Computed values

[GGA-PBEsol] Ni2CuAl (I4/mmm, No. 139), under biaxial strain of +1% in the (001) plane: minimum optical phonon frequency ω_min at the Γ point (imaginary modes negative) = 194.8 1/cm
[DFT-LDA] IrRh7 (Fm-3m): minimum optical phonon frequency ω_min at the Γ point (imaginary modes negative) = 130.0 1/cm
[GGA-PBEsol] cubic Ni4N, under biaxial strain of +2.4% in the (001) plane: minimum optical phonon frequency ω_min at the Γ point (imaginary modes negative) = 98.54 1/cm
[GGA-PBEsol] CuAgHgSnSe2Te2 (C2, No. 5): minimum optical phonon frequency ω_min at the Γ point (imaginary modes negative) = 24.13 1/cm
[GGA-PBEsol] SrPbCu2As2 (P-3m1, No. 164), at the lattice parameters of SrBaCu2As2: minimum optical phonon frequency ω_min at the Γ point (imaginary modes negative) = 40.37 1/cm
[HSE] Sc6CuP2 (P-62m, No. 189): minimum optical phonon frequency ω_min at the Γ point (imaginary modes negative) = 125.6 1/cm
[r²SCAN] Ra3SrO4 (Cmmm): minimum optical phonon frequency ω_min at the Γ point (imaginary modes negative) = -63.90 1/cm, mean clamped-ion dielectric constant = 3.884, n_avg (long-wavelength limit, mean over directions) = 1.971
[HSE06+D3] ScI3 (R-3, No. 148), under biaxial strain of -1.5% in the (0001) plane: minimum optical phonon frequency ω_min at the Γ point (imaginary modes negative) = 41.55 1/cm
[HSE] NiAg3 (Pm-3m, No. 221): minimum optical phonon frequency ω_min at the Γ point (imaginary modes negative) = 110.3 1/cm
[GGA-PBEsol] CrN2 (P-6m2, No. 187): minimum optical phonon frequency ω_min at the Γ point (imaginary modes negative) = 634.9 1/cm
[BLYP] Mn2P (I4/mcm, No. 140): minimum optical phonon frequency ω_min at the Γ point (imaginary modes negative) = 170.1 1/cm
[GGA-PBEsol] ScMo5 (C2/m): minimum optical phonon frequency ω_min at the Γ point (imaginary modes negative) = 147.5 1/cm
[HSE] Ge2Sn4SiC (Amm2, No. 38), -1.6% [100] uniaxial strain: minimum optical phonon frequency ω_min at the Γ point (imaginary modes negative) = 45.81 1/cm
[r²SCAN] In5Al2P7 (R3m, No. 160): minimum optical phonon frequency ω_min at the Γ point (imaginary modes negative) = 33.97 1/cm, lattice thermal conductivity at 300 K, averaged over x, y and z = 29.88 W/m-K, κL (⊥ c, 300 K) = 33.61 W/m-K, phonon thermal conductivity along the c-axis at 300 K = 22.42 W/m-K, isotopically pure lattice thermal conductivity κ_pure at 300 K, averaged over x, y and z = 29.99 W/m-K
[PET-MAD-S 1.6 (machine-learned potential)] ordered Sc0.25In0.5Al0.25N (R-3m, No. 166): minimum optical phonon frequency ω_min at the Γ point (imaginary modes negative) = 98.24 1/cm
[HSE] P-Ti3AlC, +2.25% [110] uniaxial strain: minimum optical phonon frequency ω_min at the Γ point (imaginary modes negative) = 208.3 1/cm
[PET-OMat-S (machine-learned potential)] cubic MnZrF6 (Fm-3m), -0.5% biaxial strain in the (001) plane: minimum optical phonon frequency ω_min at the Γ point (imaginary modes negative) = -30.93 1/cm
[Stillinger-Weber (force field)] ordered ZnS0.75Te0.25 (R3m, No. 160), -1.5% [0001] uniaxial strain: minimum optical phonon frequency ω_min at the Γ point (imaginary modes negative) = 57.82 1/cm
[r²SCAN] FeB-type HfSi, at 5 GPa: minimum optical phonon frequency ω_min at the Γ point (imaginary modes negative) = 117.6 1/cm
[GGA-PBEsol] La2MnCoSi6 (Amm2, No. 38): minimum optical phonon frequency ω_min at the Γ point (imaginary modes negative) = 106.3 1/cm
[GGA-PBEsol] ordered Al0.5Ga0.5SbO4 (P2, No. 3), under biaxial strain of +1% in the (001) plane: minimum optical phonon frequency ω_min at the Γ point (imaginary modes negative) = 165.4 1/cm, mean clamped-ion dielectric constant = 4.497, n_avg (long-wavelength limit, mean over directions) = 2.120
[r²SCAN] CaMn2P2 (P-3m1, No. 164), -0.75% [0001] uniaxial strain: minimum optical phonon frequency ω_min at the Γ point (imaginary modes negative) = 134.0 1/cm
[GGA-PBEsol] Hg2AgInSe4 (I-42m, No. 121): minimum optical phonon frequency ω_min at the Γ point (imaginary modes negative) = 23.57 1/cm
[GGA-PBEsol] TiS (P-6m2, No. 187): minimum optical phonon frequency ω_min at the Γ point (imaginary modes negative) = 344.3 1/cm
[DFT-LDA] SnFBr (C2/m, No. 12), at 2 GPa: minimum optical phonon frequency ω_min at the Γ point (imaginary modes negative) = 26.65 1/cm
[PET-OMat-S (machine-learned potential)] WRuIr2 (Amm2, No. 38): minimum optical phonon frequency ω_min at the Γ point (imaginary modes negative) = 95.80 1/cm
[GGA-PBEsol] Au4Al3 (I4/mmm), +5.4% shear strain between [110] and [001]: minimum optical phonon frequency ω_min at the Γ point (imaginary modes negative) = 41.77 1/cm
[MACE-MPA-0 (machine-learned potential)] PtAg2Cu4 (I4/mmm, No. 139): minimum optical phonon frequency ω_min at the Γ point (imaginary modes negative) = 34.34 1/cm
[r²SCAN] ordered Ge0.5Si0.5O2 (Cmmm, No. 65), at 9 GPa: minimum optical phonon frequency ω_min at the Γ point (imaginary modes negative) = 183.3 1/cm, lattice thermal conductivity at 300 K, averaged over x, y and z = 69.42 W/m-K, isotopically pure lattice thermal conductivity κ_pure at 300 K, averaged over x, y and z = 73.78 W/m-K
[GGA-PBEsol] V2Co (I4/mcm): minimum optical phonon frequency ω_min at the Γ point (imaginary modes negative) = 163.4 1/cm
[rVV10] Bi4Sb2S3 (P-3m1, No. 164), under biaxial strain of +0.75% in the (0001) plane: minimum optical phonon frequency ω_min at the Γ point (imaginary modes negative) = -61.14 1/cm
[GGA-PBEsol] CaGa2P2O7 (R32, No. 155), at the lattice parameters of CaGa2As2O7: minimum optical phonon frequency ω_min at the Γ point (imaginary modes negative) = 10.27 1/cm